Calculated properties

Calculations on the (11-20) face of B3P2As [P3m1] (slab thickness = 4.9 Å) with PBEsol yield a surface energy per unit area of 1.98 J/m2. Calculations on Nb substituting for Cd in CdSe [Fm-3m] (1 in 16) with SG4 yield an electronic density of states near the Fermi level (within about 0.4 eV) of 0.280 states/eV per atom. Calculations on P substituting for Te in tetradymite-type Sb2SeTe2 [R-3m] (1 in 14) with r²SCAN+D3(BJ) yield a unit-cell edge length a of 4.159 Å, a cell length c of 30.57 Å, a mean distance between the dopant and its 3 nearest neighbours of 2.613 Å and a relative variation of the volume per atom of -1.841 %. With v2-sregTM, we obtain for the (110) face of Ta2Ti4C5 [C2/m] (slab thickness = 13.3 Å) an electronic density of states near the Fermi level (within about 0.2 eV) of 0.446 states/eV per atom. With PET-OMat-S (machine-learned potential), we obtain for Ti4CuFeSi4 [Cm] a Hill shear modulus of 70.97 GPa, a Hill Young's modulus E_H of 184.1 GPa, a max. Γ phonon freq. (computed cell) of 449.8 cm-1, a ΔE_mix vs. C2/m FeTi2Si2 and C2/m CuTi2Si2 of 26.13 meV per atom, a ν_VRH of 0.297 and a polycrystalline longitudinal sound velocity of 7.056 km s⁻¹. With PET-OMat-S (machine-learned potential), we obtain for RbKMn2Cl6 [Cmmm] a Hill shear modulus of 15.29 GPa, a Hill Young's modulus E_H of 39.59 GPa, a max. Γ phonon freq. (computed cell) of 251.9 cm-1, a ΔE_mix vs. P4/mbm KMnCl3 and P4/mbm RbMnCl3 of 2.066 meV per atom, a ν_VRH of 0.295 and a polycrystalline longitudinal sound velocity of 4.283 km s⁻¹. Calculations on Ti2TaO6 [P42/mnm] with r2SCAN yield an electronic density of states near the Fermi level (within about 0.4 eV) of 0.284 states/eV per atom, a DOS spin polarization near E_F of 72.51 % and a maximum spin magnetic moment on a single atom of 0.372 μ_B. With r2SCAN, we obtain for the (101) surface of La4YGa5 [P4/mmm] (14.4 Å film) a workfunction of 3.28 eV. With LDA, we obtain for Ag2PO4 [Fddd] an electronic density of states near the Fermi level (within about 0.4 eV) of 0.339 states/eV per atom. Calculations on InWO4 [P21/c] with MS1 yield a computed band-gap energy of 0.00 eV. Calculations on the point defect P_S in Ag2MgGeS4 [I-4] (1 out of 16) with HSEsol yield a computed widest DOS gap near the Fermi level E_F of 1.139 eV, a computed highest occupied to lowest unoccupied eigenvalue gap of 0.954 eV, a total spin moment m_s of the cell of 1 μ_B and a maximum spin magnetic moment on a single atom of 0.323 μ_B. With MACE-MPA-0 (machine-learned potential), we obtain for Hg4CdSe2Te3 [I-4m2] a C44 of 19.23 GPa, a ν_VRH of 0.339, a polycrystalline longitudinal sound velocity of 2.801 km s⁻¹, a transverse elastic wave velocity in the polycrystal of 1.382 km s⁻¹ and a θ_D from elastic constants of 141.8 K.